Task: estimate the WC result for the (101) facet of PbCaBa [P4/nmm] (17.8 Å thick film) (remark: doubtful: it includes the strain energy of another functional's geometry).
Answer: specific surface energy 0.8 J m-2

Task: estimate the MACE-MPA-0 (machine-learned potential) result for the (110) facet of CuY₃ [P4/mmm] (7.3 Å thick film).
Answer: specific surface energy 0.8 J m-2

Q: What does DFT-PBEsol give for the (11-20) surface of Y2C electride [R-3m] (7.1 Å film)?
A: The specific surface energy is 1.4 J m-2.

Task: estimate the PET-OMAD-S (machine-learned potential) result for the (110) facet of MoTi₃ [Imma] (9.0 Å thick film).
Answer: specific surface energy 1.9 J m-2

Task: estimate the DFT-r2SCAN result for the (100) facet of In₄TlI₅ [Immm] (4.8 Å thick film).
Answer: specific surface energy 0.1 J m-2

Q: What does DFT-r2SCAN give for the (110) facet of ZnMg₅O₆ [P-4m2] (4.0 Å thick film)?
A: The specific surface energy is 1.2 J m-2.

Task: estimate the DFT-r2SCAN result for the (001) surface of PtSbAs [P21/c] (9.4 Å film).
Answer: specific surface energy 0.8 J m-2

Q: What does DFT-r2SCAN give for the (001) facet of cubic TaC (4.4 Å thick film)?
A: The specific surface energy is 1.8 J m-2.
In the lab, TaC (phase not stated) shows a mean surface energy of 1.29 J/m² (1373 K).

Q: What does rev-vdW-DF2 give for the (110) facet of Al₂CuIr [Cmme] (6.4 Å thick film) (remark: doubtful: it includes the strain energy of another functional's geometry)?
A: The specific surface energy is 1.8 J m-2.

Task: estimate the DFT-r2SCAN result for the (110) facet of GaAgOS [P2₁/c] (9.2 Å thick film).
Answer: specific surface energy 0.3 J m-2

Task: estimate the r2SCAN+SOC result for the (11-20) surface of Cd3ZnS2Te2 [P3m1] (6.4 Å film) (remark: doubtful: it includes the strain energy of another functional's geometry).
Answer: specific surface energy 0.3 J m-2

Q: What does DFT-r2SCAN give for the (110) facet of AgPd₂V [P4/mmm] (9.8 Å thick film)?
A: The specific surface energy is 1.6 J m-2.

Task: estimate the HSEsol result for the (100) surface of V9Ir [C2/m] (12.0 Å film) (remark: doubtful: it includes the strain energy of another functional's geometry).
Answer: specific surface energy 3.7 J m-2

Q: What does r2SCAN+rVV10 give for the (001) facet of Co₃FeGe [Cmcm] (5.9 Å thick film) (remark: doubtful: it includes the strain energy of another functional's geometry)?
A: The specific surface energy is 2.3 J m-2.

Task: estimate the DFT-r2SCAN result for the (010) surface of TaIr5 [Cmmm] (17.4 Å film).
Answer: specific surface energy 2.9 J m-2

Task: estimate the WC result for the (010) facet of Ni₂Pt₃Co [Cmmm] (5.7 Å thick film) (remark: doubtful: it includes the strain energy of another functional's geometry).
Answer: specific surface energy 2.7 J m-2

Q: What does WC give for the (010) surface of BeZnS2 [Pmn21] (14.5 Å film) (remark: doubtful: it includes the strain energy of another functional's geometry)?
A: The specific surface energy is 0.6 J m-2.

Task: estimate the DFT-r2SCAN result for the (111) surface of Y3Al [Pm-3m] (5.4 Å film).
Answer: specific surface energy 1.0 J m-2

Task: estimate the DFT (LDA) result for the (110) surface of In2GeS [I-42d] (8.5 Å film) (remark: doubtful: it includes the strain energy of another functional's geometry).
Answer: specific surface energy 0.6 J m-2

Q: What does vdW-DF3-opt1 give for the (110) facet of Y₂TeSe [P4mm] (5.8 Å thick film) (remark: doubtful: it includes the strain energy of another functional's geometry)?
A: The specific surface energy is 0.5 J m-2.

Task: estimate the DFT-HSE06 result for the (110) facet of BiAg₅Mg₄ [P4/mmm] (7.1 Å thick film) (remark: doubtful: it includes the strain energy of another functional's geometry).
Answer: specific surface energy 0.7 J m-2

Task: estimate the DFT-r2SCAN result for the (110) surface of ZrPtIn [F-43m] (4.5 Å film).
Answer: specific surface energy 1.5 J m-2

Q: What does PET-OMat-S (machine-learned potential) give for the (311) facet of cubic Mg₂Si (22.9 Å thick film)?
A: The specific surface energy is 1.1 J m-2.

Task: estimate the DFT-HSE06 result for the (010) facet of HfPbO₃ [P2₁/m] (8.6 Å thick film).
Answer: specific surface energy 0.8 J m-2

Q: What does PET-MAD-S 1.6 (machine-learned potential) give for the (110) facet of MoYN₃ [P2₁/m] (6.0 Å thick film)?
A: The specific surface energy is 1.0 J m-2.

Q: What does PET-MAD-S 1.6 (machine-learned potential) give for the (101) facet of Ir₂BaB₂ [I4/mmm] (3.7 Å thick film)?
A: The specific surface energy is 1.5 J m-2.

Q: What does DFT (LDA) give for the (101) facet of Zn₂Rh₃Mo [P4/mmm] (5.4 Å thick film) (remark: doubtful: it includes the strain energy of another functional's geometry)?
A: The specific surface energy is 2.5 J m-2.

Q: What does MS1 give for the (010) facet of VScO₄ [P2/c] (5.2 Å thick film) (remark: doubtful: it includes the strain energy of another functional's geometry)?
A: The specific surface energy is 0.2 J m-2.

Q: What does DFT-PBEsol give for the (010) facet of AuRbCsP [Ama2] (15.2 Å thick film)?
A: The specific surface energy is 0.4 J m-2.

Q: What does EAM (force field) give for the (110) facet of Ag₅Au [P4/mmm] (8.2 Å thick film)?
A: The specific surface energy is 1.0 J m-2.

Task: estimate the DFT-HSE06 result for the (100) facet of MgK₂GeS₄ [C2] (3.5 Å thick film).
Answer: specific surface energy 0.3 J m-2

Q: What does DFT-r2SCAN give for the (010) facet of RuTi₃ [Immm] (8.9 Å thick film)?
A: The specific surface energy is 2.2 J m-2.